PET-OMat-S (machine-learned potential) run on Ta2RuGe2 (P4/mbm, no. 127) finished: elastic constant C44 = 86.73 GPa, Poisson's ratio (Hill average) = 0.306, longitudinal speed of sound in a polycrystal = 4.903 km/s, transverse speed of sound in a polycrystal = 2.594 km/s, elastic Debye temperature = 341.3 K
r2SCANh run on KLuTe4 (P4/nbm, no. 125) finished: computed smallest direct gap = 1.610 eV
DFT-PBEsol run on Ti2CrIr2CuGa2 (P-4m2, no. 115), P-4m2 order with 100% unlike pairs finished: density of states within about 0.4 eV of the Fermi level = 0.499 states/eV per atom, spin polarisation near the Fermi level = -34.22 %, largest spin moment on one atom = 1.328 μB
r2SCAN+SOC run on Ag8Pb (I4/mmm, no. 139) finished: formation energy = 0.04 eV/atom
WC run on SnSi5 (P-3m1, no. 164) finished: volume = 21.8 Å³/atom
DFT-r2SCAN run on CsCl-type IrAl, at 12 GPa finished: density of states within about 0.2 eV of the Fermi level = 0.217 states/eV per atom, mean Fermi velocity = 5.075 10⁵ m/s
DFT-HSE06 run on MgPbP2 (I-42d, no. 122), +0.8% uniaxial strain along [001] finished: onset of strong absorption (10 per μm) = 2.031 eV, reflectance at 589 nm = 36.80 %, refractive index at 589 nm = 3.981, extinction coefficient at 589 nm = 0.621, refractive index at 193 nm = 1.787, extinction coefficient at 193 nm = 2.431
DFT-PBEsol run on Ti2RuSi2 (P4/mbm, no. 127), -2.4% uniaxial strain along [100] finished: density of states within about 0.2 eV of the Fermi level = 0.601 states/eV per atom, energy relative to the unstrained cell = 6.437 meV/atom, uniaxial stress, positive in tension = -5.854 GPa
DFT-HSE06 run on InTaO4 (indium orthotantalate) (Pnc2, no. 30) finished: energy relative to the P2/c order = 31.73 meV/atom
HSE06+D3 run on InGaAl4Se6 (Cm), +3.38% shear strain between [010] and [001] finished: mean distance to the nearest neighbour = 2.447 Å, shortest distance from Ga to its first shell of neighbours = 2.489 Å, longest distance from Ga to its first shell of neighbours = 2.507 Å
SevenNet-l3i5 (machine-learned potential) run on Ru3Cu7 (Cm, no. 8) finished: volume = 12.7 Å³/atom
DFT-r2SCAN run on YTa7O19 (yttrium heptatantalate) (P-6c2, no. 188), +1.5% biaxial strain in the (0001) plane, other dimensions held finished: computed band gap = 3.70 eV
DFT-r2SCAN run on Zr4NiGaN2 (P-6m2, no. 187), -1.5% biaxial strain in the (0001) plane finished: density of states within about 0.2 eV of the Fermi level = 0.666 states/eV per atom, energy relative to the unstrained cell = 5.314 meV/atom, mean in-plane stress, positive in tension = -4.087 GPa
GFN1-xTB (tight binding) run on zinc-blende aluminium arsenide (F-43m, no. 216), -3% biaxial strain in the (001) plane, other dimensions held finished: energy relative to the unstrained cell = 19.74 meV/atom, mean in-plane stress, positive in tension = -5.226 GPa
vdW-DF-cx run on HfN (hafnium(III) nitride) (P6_3/mmc, no. 194), started as P63/mmc (remark: doubtful) finished: mean Fermi velocity = 5.001 10⁵ m/s
r2SCAN+D3(BJ)+SOC run on Ta5NbC3 (P31m) finished: formation energy = -0.73 eV/atom
GLLB-SC run on Al2SSe2 (I4_1md, no. 109), at 2 GPa finished: electron effective mass = 0.42 m_e
DFT-PBEsol run on Na3GaI4 (I4/mmm, no. 139), -1.5% uniaxial strain along [110] finished: energy relative to the unstrained cell = 0.486 meV/atom, uniaxial stress, positive in tension = -0.285 GPa
DFT-r2SCAN run on Fe7Pd (Pmmm, no. 47) finished: Poisson's ratio (Hill average) = 0.331, longitudinal speed of sound in a polycrystal = 5.686 km/s, transverse speed of sound in a polycrystal = 2.860 km/s, elastic Debye temperature = 413.6 K
N12 run on Ir4Co (R-3m, no. 166) finished: density of states within about 0.2 eV of the Fermi level = 1.082 states/eV per atom, spin polarisation near the Fermi level = -9.03 %, largest spin moment on one atom = 1.362 μB
WC run on Y4Ti3O12 (R-3, no. 148) finished: hole mass (harmonic mean over directions) = 1.014 m_e
DFT-HSE06 run on AgMnS2 (P6_3/mmc, no. 194) finished: largest spin moment on one atom = 2.115 μB
DFT-r2SCAN run on Cd3Sn2SeTe4 (Cm, no. 8), on the lattice of Pb3Sn2SeTe4 finished: mean distance to the nearest neighbour = 2.868 Å, mean distance from the Cd site to its 6 nearest neighbours = 3.214 Å
DFT-PBEsol run on Lu2SSe2 (Immm) finished: volume = 25.1 Å³/atom
PBEsol+D3(BJ) run on BSb (boron antimonide) (P4_2/mnm, no. 136), +2.4% shear strain between [110] and [001] finished: electron effective mass = 0.35 m_e
r2SCAN+rVV10 run on NiGe2SeTe2 (I4/mmm) (remark: not the ground state; doubtful) finished: computed band gap = 0.00 eV
HSE06+D3(BJ) run on C6H8N2O2 (P21/c) (remark: without LO-TO splitting) finished: highest zone-center phonon = 3218 cm-1
SOGGA11 run on CoCrCl6 (R-3, no. 148) finished: magnetic moment = 0.12 μB/atom
rev-vdW-DF2 run on NbW3S7Se (P3m1, no. 156), at 4 GPa finished: volume = 17.4 Å³/atom
DFT-r2SCAN run on Pd6NiAu (P4/mmm, no. 123), no spin (remark: doubtful) finished: energy relative to the ferromagnetic start = 309.0 meV per Ni atom
GLLB-SC run on Ge3SiC4 (P-6m2, no. 187), +2% uniaxial strain along [11-20] finished: electron effective mass = 0.46 m_e
r2SCAN+rVV10 run on Sn3SSe5 (Cm, no. 8) finished: mean distance from the Sn site to its 6 nearest neighbours = 2.692 Å